Computed values

Q: What does r2SCAN meta-GGA give for tetragonal Fe6InGe (space group P4/mmm, #123) (at the lattice parameters of Fe6AlGe)?
A: The density of states within about 0.2 eV of the Fermi level is 0.422 states/eV per atom, the spin polarisation near the Fermi level is 4.83 % and the largest spin moment on one atom is 2.632 μB.

Q: What does GGA-PBEsol give for orthorhombic TaHf2P3 (space group Immm, #71) (pressure: 3 GPa)?
A: The density of states within about 0.2 eV of the Fermi level is 0.490 states/eV per atom.

Q: What does DFT-LDA give for orthorhombic Ca3Cu2O5 (space group Immm, #71)?
A: The density of states within about 0.2 eV of the Fermi level is 0.231 states/eV per atom.

Task: estimate the WC result for rhombohedral Co3PtCu3 (space group R3m, #160).
Answer: density of states within about 0.2 eV of the Fermi level 0.981 states/eV per atom, spin polarisation near the Fermi level -67.12 % and largest spin moment on one atom 1.690 μB

Task: estimate the r2SCAN meta-GGA result for Ru4Cu3Ag2 (space group Imm2) (at 8 GPa).
Answer: density of states within about 0.2 eV of the Fermi level 0.857 states/eV per atom

Task: estimate the BEEF-vdW result for cubic NbRuFeIn (space group F-43m, #216) ((001)-plane biaxial strain: +1.5%).
Answer: density of states within about 0.2 eV of the Fermi level 0.263 states/eV per atom, mean Fermi velocity 1.789 10⁵ m/s, energy relative to the unstrained cell 6.614 meV/atom and mean in-plane stress, positive in tension 4.690 GPa

Task: estimate the revTPSS result for tetragonal GeTa4C4Sn (space group I-4, #82).
Answer: density of states within about 0.2 eV of the Fermi level 0.547 states/eV per atom

Task: estimate the rMS-RPBEl result for hexagonal LaZnIn (space group P6_3mc, #186).
Answer: density of states within about 0.2 eV of the Fermi level 0.155 states/eV per atom